First-principles data

ordered In0.5Ga0.5Te (space group I4/mcm), -1.5% uniaxial strain along [100], other dimensions held by r²SCAN (remark: doubtful: differences from other cells or methods may come from unequal k-meshes, smearings or other settings; without LO-TO splitting) => highest optical phonon frequency at Γ 229 cm-1
ordered Cd0.25Zn0.75Se0.25Te0.75 (space group R3m) by PET-OMAD-S (machine-learned potential) (remark: without LO-TO splitting) => highest optical phonon frequency at Γ 218 cm-1
BiRbSeTe (space group R3m), on the lattice of RbBiSTe by PBEsol (remark: without LO-TO splitting) => highest optical phonon frequency at Γ 153 cm-1
IrKSe2 (space group R-3m) by PBEsol (remark: without LO-TO splitting) => highest optical phonon frequency at Γ 220 cm-1
MgZrIrCo (space group F-43m), +3% biaxial strain in the (110) plane by HSE06 (remark: without LO-TO splitting) => highest optical phonon frequency at Γ 318 cm-1
M'-yttrium tantalate, +1.5% shear strain between [010] and [100] by PBEsol (remark: without LO-TO splitting) => highest optical phonon frequency at Γ 801 cm-1; vs experiment: unstrained YTaO4 (M' (modified monoclinic), P2/c): highest zone-centre phonon 818 cm⁻¹ (powder, Raman-active modes only, Raman spectroscopy)
SrHOI (space group P63mc) by r²SCAN+D4 (remark: without LO-TO splitting) => highest optical phonon frequency at Γ 3715 cm-1
MgZn2O3 (space group I-4m2), -1.5% biaxial strain in the (110) plane by PBEsol (remark: without LO-TO splitting) => highest optical phonon frequency at Γ 579 cm-1
KP3 (space group I4/mcm) by r²SCAN (remark: without LO-TO splitting) => highest optical phonon frequency at Γ 817 cm-1
silver orthoarsenate (space group P-43n) by PBEsol (remark: without LO-TO splitting) => highest optical phonon frequency at Γ 729 cm-1
ordered In0.5Al0.5P0.5Sb0.5 (space group R3m), -2.4% biaxial strain in the (0001) plane by r²SCAN (remark: without LO-TO splitting) => highest optical phonon frequency at Γ 363 cm-1
Cd2Si2PSbAs2 (space group C2) by PBEsol (remark: without LO-TO splitting) => highest optical phonon frequency at Γ 446 cm-1